| formula | space group | case | functional | remark | result |
|---|---|---|---|---|---|
| reaction HCOOH* → HCO* + OH* on Ir(111) precovered with 3.1 acac per nm² | - | 1.61 nm² cell, acac: acetylacetonate | RPBE//rev-vdW-DF2 | the layer has a lower arrangement that the search missed; counts from the reactant's rearranged layer; the top may be too high, as its layer is in a higher form than the reactant's; the search may have missed a lower arrangement of the layer; it binds differently on the clean surface; the clean surface's cell may differ in width | change in transition-state energy from the clean surface, with both energies relative to the gas 1.37 eV |
| CO adsorbed on fluorinated α-Al2O3(0001), with 5.1 terminal F and 5.1 bridging F per nm² | - | coverage 0.73 per nm², intact | r²SCAN+rVV10 | - | total Bader charge summed over the adsorbate atoms, net of nuclear charge 0.01 e; vacuum energy level shift on adsorption -0.51 eV |
| monoclinic hafnium dioxide | - | Bi_Hf, q = 0, S = 1/2, approximately C1 symmetry | r²SCAN on HSE06 geometries | this charge is never the stable one | total spin population on the Bi atoms 0.23 electrons; total spin population on the Hf atoms 0.02 electrons; total spin population on the O atoms 0.75 electrons |
| uncovered rutile TiO2(110) | - | reaction TiCl4 → TiCl3* + Cl* (dissociative adsorption), 1.15 nm² surface cell | ωB97M-V//r²SCAN+rVV10 | not checked against measurements; sensitive to the slab's thickness | ΔE_ads before reaction (negative if bound) -0.83 eV; E(product) − E(separated reactants) -1.99 eV; energy change from the separated reactants to the product, at the best site located -2.78 eV |
| a-InGaZnO (In:Ga:Zn = 3:1:1) | - | O atom (bonded to 3 In at 2.02 to 2.18 Å), no defects, quench #5 | LAK on r²SCAN geometries | such values missed their lab check; a learned potential made the glass | oxygen-17 quadrupolar coupling C_Q 2.70 MHz |
| As2Se3 | C2/m | Ag on As's site, on the 4i site with 6 Se neighbours at a mean 2.68 Å | DD-RSH-CAM | - | d_NN(Ag–Se) at q = 0 2.62 Å; distance of the Ag atom from the lattice site, charge 0 0.06 Å; d_NN(Ag–Se) at q = -1 2.60 Å; distance of the Ag atom from the lattice site, charge -1 0.05 Å; d_NN(Ag–Se) at q = -2 2.63 Å; distance of the Ag atom from the lattice site, charge -2 0.50 Å |
| adsorbed N monomer on ML 1T-ZrS2 | - | - | HSE06+D3(BJ)//r²SCAN+rVV10 | not checked against measurements; the adatom is metastable, as it's lower once it enters or rearranges the surface | E_ads (vs. isolated atom, negative = bound) -1.839 eV |
| gas-phase dissociative electron attachment e⁻ + VPhCl3 → VPhCl2⁻ + Cl | - | - | B2GP-PLYP-D3(BJ)//ωB97X-D3(BJ) | not checked against measurements | 0 K thermochemical threshold energy 1.19 eV |
| gallium(III) nitride (GaN) | - | Ge_Ga–N_i pair, spin magnetic moments of 2 and 1 μB in charge states +2 and +1, respectively | r2SCAN | the pair isn't bound at some charges; the carrier changes its orbital on the way; from an extrapolated curve; such barriers missed their lab check, and real ones can be far lower | classical activation energy for electron capture at charge +2, from the CC diagram 0.24 eV |
| a-InGaZnO (In:Ga:Zn = 1:2:1) | - | In atom (bonded to 5 O at 2.15 to 2.22 Å), no defects, quench #7 | LAK on r²SCAN geometries | such values missed their lab check, which had only other elements; a learned potential made the glass | ¹¹⁵In quadrupole coupling C_Q (eQV_zz/h) -158 MHz |
| reaction AlH(acac)* → Al(acac)* + H* on Al/Ru-terminated RuAl(110) | - | acac: acetylacetonate | rev-vdW-DF2 | - | length of the breaking Al-H bond in the transition state 2.55 Å; rigid-slab imaginary frequency at the first-order saddle point, given as a positive number 421 cm^-1; Bader charge on the adsorbate in the transition state (net) 0.89 e; E_ZPE(TS) − E_ZPE(IS) -0.05 eV |
| germanium (Ge) | - | S_Ge–Vac_Ge pair, at the measured lattice, charge -1, spin 1/2, about Cs symmetry, nucleus: Ge with 3 Ge at 2.48 to 2.53 Å, with the most spin, mean of 2 alike | PBEsol on HSE06 geometries | probably depends on the cell's size; sensitive to the k-mesh | spin-up minus spin-down electron count in the atom's Voronoi cell 0.117 electrons |
| adsorbate-free W(110) | - | C atom (bonded to H, 2 C and Ru, and to W of the surface) of intact adsorbed (benzene)(1,3-cyclohexadiene)ruthenium, surface coverage 0.88 nm⁻² | RPBE ΔSCF on r²SCAN+rVV10 geometries | not checked against measurements; partly dissociated, with a bond stretched by over 18% | core-level C 1s binding-energy shift (relative to C bonded to H, 2 C and Ru in gaseous Ru(C6H6)(chd), a mean over 6 such atoms, after adding the adsorbate-free surface's work function) -1.07 eV |
| polar orthorhombic (Pca21) Hf0.5Zr0.5O2 with N on 3.12% of the anion sites and compensating vacancies on 1.56% of the O sites | - | (111) film, 0% biaxial strain, Hf16Zr16O61N2 SQS cell, homogeneous polarization switching via the tetragonal phase | PBEsol | the same calculation in r2SCAN+rVV10 missed its lab check; real films switch at far lower fields | homogeneous-switching coercive field from the path's steepest slope, forward 12.5 MV/cm; intrinsic coercive field for backward switching, from the steepest slope of the energy path 9.3 MV/cm |
| interstitial C at the Σ5 (310)[001] symmetric tilt grain boundary in θ-CuAl2 | - | number of solute atoms per unit GB area = 1.1 nm⁻² | LAK + Landauer transport | the same calculation in r2SCAN missed its lab check on pure metals' clean boundaries; may include another fault beside the boundary; may not be converged | solute contribution to the specific grain boundary resistance 0.218 fΩ m²; specific resistance (resistance × area) 0.742 fΩ m²; mean electron reflection probability 40.3 %; Landauer conductance divided by cross-sectional area 0.5431 ×10¹⁵ S/m² |
| Si0.5Ge0.5(100)-(2×1) with one Cl per dimer atom | - | etch step (*Ge)2(*GeCl)SiCl + Cl(g) → (*Ge)(*GeCl)SiCl2 + *Ge• (Cl• breaking the Si-Ge back bond, from the Si side), initial bond lengths at one Si site: Si–Cl 2.04 Å, Si–Ge 2.38, 2.39, 2.46 Å, cell area 1.22 nm² | HSE06-D3(BJ)//r²SCAN+rVV10 with a ωB97M-V cluster correction | r2SCAN+rVV10 missed its lab check on barriers; one random arrangement of the alloy; semilocal DFT tends to lower or remove radicals' barriers; the saddle may be that of another motion | intrinsic barrier from the adsorbed state 0.02 eV |
| SiMe3(NMe2) adsorbed on α-quartz SiO2(10-10) with 7.6 vicinal silanols per nm² | - | non-dissociative adsorption, θ = 0.76 nm⁻² | HSE06-D3//r²SCAN+rVV10 | the same calculation in r2SCAN+rVV10 missed its lab check; at best metastable, as a reacted form is lower in r2SCAN+rVV10 | E_ad (negative values indicate attraction to the surface) -0.93 eV |
| amorphous InGaZnO4 (cooled at 3 K/ps) | - | O atom (bonded to 1 In and 2 Ga; 3.00 Å from the defect) at an O vacancy holding one H (charge -1; as H on metal; the missing O was bonded to 1 In, 1 Ga and 1 Zn; nearest metals Ga at 1.6 Å, In at 1.9 Å, Zn at 1.9 Å, Ga at 3.2 Å and In at 3.5 Å) | LAK on r²SCAN geometries | such values missed their lab check; a learned potential made the glass; metals trap two of the electrons, and in HSE06 such forms are almost never as stable as charge +1; includes a lasting rearrangement of the glass | oxygen-17 quadrupolar coupling C_Q 5.12 MHz |
| fluorinated (110)-oriented rutile SnO2 with a surface fluorine concentration of 9.3 atoms nm⁻² | - | ligand transfer F* + Hacac → acac* + HF, which hands acac to a top Sn atom (originally bonded to 5 O and 1 F), 1.29 nm² surface cell | r²SCAN+rVV10 | not checked against measurements; its electronic state is in doubt; sensitive to the slab's thickness; the product has a lower form | net reaction energy including product desorption, relative to the separated reactants 0.43 eV |
| BSG (Si30B8O72, B:Si = 4:15) | - | reaction Si-O + NH3 → Si-NH2 + H-O of one molecule with one Si-O bond, averaged over 3 representative bonds | rev-vdW-DF2 on r²SCAN+rVV10 geometries | barely checked against measurements; the glass is a bond-switching model; probably about 0.2 eV too low, to judge by coupled cluster on molecules; at some sites it includes the molecule's move from another atom, where it may react more easily | transition-state energy above the molecule's lowest state beside the bond 1.93 eV |
| Ti diffusion along the coincidence interface of Ru(0001) with Ti-terminated TiN(111) | - | periodic interface cell with 16:13 surface cells, 13.9° between the lattices, TiN strain 0.3% × 0.3% | PBEsol | the same calculation in r2SCAN missed its lab check; an idealized interface | solute segregation energy from the preferred site in bulk ruthenium (negative for binding) -0.20 eV |
| wurtzite ZnO(10-10) face after fluorination to 11.9 F atoms per nm² | - | N atom (bonded to 2 C and Si, and to Zn of the surface) of intact adsorbed SiMe2(NMe2)2, surface coverage 0.75 nm⁻² | r²SCAN ΔSCF on r²SCAN+rVV10 geometries | not checked against measurements; the surface is metastable, as it has a lower form; a bond of the surface opens | N 1s CLS (ref.: N bonded to 2 C and 1 Si in BDMADMS gas) 1.95 eV; initial-state contribution to the N 1s core-level shift relative to N bonded to 2 C and Si in gas-phase SiMe2(NMe2)2 3.06 eV; final-state contribution to the N 1s binding-energy shift relative to N bonded to 2 C and Si in gas-phase SiMe2(NMe2)2 -1.11 eV |
| aqueous conversion of [Sb(H3SiO4)2(OH)(H2O)] (seesaw, singlet, ligand bound by 2 O, protonated at O ×6) to [Sb(H3SiO4)2(OH)(H2O)2] (square pyramidal, singlet, ligand bound by 2 O, protonated at O ×6) | - | balanced by liquid water; ligand, in any protonation state: silicate | r²SCAN-D4/SMD//B3LYP-D4 with no outer waters | not checked against measurements | change in standard Gibbs free energy at 25 °C 14.3 kJ/mol |
| H3O⁺-mediated Ga–N bond hydrolysis in GaCl2(H2O)–NHGa(OH)2(H2O) (GaN cluster model) in aqueous solution | - | hydrolytic pathway, 1 M etchant, 3 added explicit waters | r²SCAN-D4/SMD//B3LYP-D4 | this method missed its lab check; the metal has fewer neighbors than in many solids, so may react far more easily than its film; the metal may hold too few waters; ωB97M-V's barriers on metals are below measured ones; forms with a further bridge, which can be much lower, were left out | effective activation Gibbs energy at 25 °C (maximum rise above the lowest preceding minimum, reactants included) 70.4 kJ/mol; log10 of the reaction rate per bond in 1/s from the Eyring equation at 25 °C with 1 M etchant 0.5 |